DFT results

[r2SCAN] Ta3VC2As2 (P3m1): ρλ product along the least favorable axis = 13.7 ×10⁻¹⁶ Ω m²